r2SCAN+rVV10 gives a surface Si atom (bonded to 3 Si, and to Si of the adsorbate; 0.3 Å below the adsorbate-free surface's top heavy atom) beside reacted SiMe2Cl2 (split into C2H6ClSi (on Si) and Cl (on Si)) on bare Si(100), with buckled dimers (p(2×2)) (coverage 0.85 per nm²) (remark: other products may be lower) a minimum bond distance r_min(Si–Si) of 2.36 angstrom, a maximum bond distance r_max(Si–Si) of 2.41 angstrom and a Si–Si bond length to the adsorbate of 2.34 angstrom.